First-principles data

formula, case, method, remark, net spin moment of the cell at charge +1 [μ_B], "largest local magnetic moment by Hirshfeld analysis, on C, charge state +1 [μ_B]"
N on C's site with added H near the interface of SiO2 on 4H-SiC(11-20), 2.4 Å on the 4H-SiC side of interface 1, HSE06 hybrid DFT, one site in one model, 1, 0.56